Calculated properties

| Compound | Case | Functional | Remark | Result |
|---|---|---|---|---|
| layer of atomically adsorbed oxygen on the (110) face of tetragonal MoSi2 terminated by molybdenum and silicon | supercell area of 1.25 nm² | rev-vdW-DF2 | not checked against measurements; lies above a mixture of thinner and denser layers in rev-vdW-DF2 | E_form per adsorbate (mean, 8.0 nm⁻², O2(g) reference) -3.23 eV |
| adsorbed CH3C on the (111) surface of molybdenum | supercell area of 1.2 nm² | optB88-vdW//rev-vdW-DF2 | - | mean formation energy per adsorbate at 0.8 per nm², against CH4(g) and H2(g) 1.18 eV; mean formation energy per adsorbate at 1.7 per nm², against CH4(g) and H2(g) 1.02 eV; mean formation energy per adsorbate at 3.3 per nm², against CH4(g) and H2(g) 1.00 eV; mean formation energy per adsorbate at 4.2 per nm², against CH4(g) and H2(g) 1.00 eV; mean formation energy per adsorbate at 5.8 per nm², against CH4(g) and H2(g) 1.01 eV; mean formation energy per adsorbate at 6.7 per nm², against CH4(g) and H2(g) 1.19 eV |
| layer of adsorbed SiCl on Ni/Si-terminated NiSi(010) (lattice parameters b < a < c) | supercell area of 1.16 nm² | rev-vdW-DF2 | not checked against measurements | E_f/adsorbate (mean) at 0.9 per nm², gas references SiH4, HCl and H2 -1.85 eV; E_f/adsorbate (mean) at 6.9 per nm², gas references SiH4, HCl and H2 -2.01 eV; E_f/adsorbate (mean) at 7.8 per nm², gas references SiH4, HCl and H2 -1.79 eV; E_f/adsorbate (mean) at 8.7 per nm², gas references SiH4, HCl and H2 -1.60 eV |
| an adlayer of acac on Ru(0001) | 1.02 nm² cell, acac: acetylacetonate | r2SCAN+rVV10//rev-vdW-DF2 | not checked against measurements; a forced packing, past saturation | E_f/adsorbate (mean) at 5.9 per nm², gas references CH4, H2O and H2 5.84 eV |
| adsorbed layer of SiH3 on Si-terminated C54-TiSi2(111) | supercell area of 1.36 nm² | rev-vdW-DF2 | not checked against measurements; the surface itself rearranges; lies above a mixture of thinner and denser layers in rev-vdW-DF2 | mean formation energy per adsorbate at 7.3 per nm², against SiH4(g) and H2(g) -0.29 eV |
| adsorbed CH2CHCH2 on the (111) surface of iridium | supercell area of 1.03 nm² | optB88-vdW//rev-vdW-DF2 | - | mean formation energy per adsorbate at 1.0 per nm², against CH4(g) and H2(g) 1.64 eV; mean formation energy per adsorbate at 1.9 per nm², against CH4(g) and H2(g) 1.70 eV; mean formation energy per adsorbate at 2.9 per nm², against CH4(g) and H2(g) 1.76 eV; mean formation energy per adsorbate at 3.9 per nm², against CH4(g) and H2(g) 1.84 eV; mean formation energy per adsorbate at 4.8 per nm², against CH4(g) and H2(g) 2.24 eV; mean formation energy per adsorbate at 6.8 per nm², against CH4(g) and H2(g) 2.96 eV |
| (CH3)3CN adlayer on Si-terminated NbSi2(10-12) | supercell area of 1.53 nm² | optB88-vdW//rev-vdW-DF2 | not checked against measurements; the surface itself rearranges; may be far too high, as forms that rebuild the surface were set aside | E_f/adsorbate (mean) at 4.6 per nm², gas references CH4, NH3 and H2 2.62 eV |
| CHC adlayer on Si-terminated CoSi2(111) | supercell area of 1.12 nm² | optB88-vdW//rev-vdW-DF2 | not checked against measurements; the surface itself rearranges; at best metastable in rev-vdW-DF2; may be far too high, as forms that rebuild the surface were set aside | mean formation energy per adsorbate at 13.5 per nm², against CH4(g) and H2(g) 3.82 eV |
| an adlayer of EtCp on Rh(111) | 1.01 nm² cell | r2SCAN+rVV10//rev-vdW-DF2 | not checked against measurements; the slab's lower magnetic state isn't used | mean formation energy per adsorbate at 1.0 per nm², against CH4(g) and H2(g) 5.10 eV; mean formation energy per adsorbate at 2.0 per nm², against CH4(g) and H2(g) 5.29 eV; mean formation energy per adsorbate at 3.0 per nm², against CH4(g) and H2(g) 5.58 eV |